First-principles data

Within GW (G0W0 from HSE06), ordered Sn0.375Ge0.625Se (space group #8) is found to have a theoretical band gap of 1.3 eV.

Within PBEsol, MgAg2GeSe4 (100) (space group #82) (thickness t = 8.9 Å) is found to have a theoretical band gap of 1.2 eV.

Ge3Si2C (11-20) (space group #156) (thickness t = 9.2 Å) was studied in PBEsol, where its theoretical band gap equals 0.0 eV.

Ta4GaB (101) (space group #124) (thickness t = 9.6 Å) was studied in HSE06, where its theoretical band gap equals 0.0 eV.

Nb2Sn (001) (space group #139) (thickness t = 13.6 Å) was studied in r2SCAN+SOC, where its theoretical band gap equals 0.0 eV.

Within HSE06+D3(BJ), a freestanding sheet of PtTa2S4Se2 (space group #12) (thickness 1 layer) is found to have a theoretical band gap of 0.0 eV.

Within r2SCAN+SOC, Hf2WSi2 (100) (space group #127) (thickness t = 16.5 Å) is found to have a theoretical band gap of 0.0 eV.

Within r2SCAN, Sc6GeTe4S (space group #12) is found to have a theoretical band gap of 0.0 eV.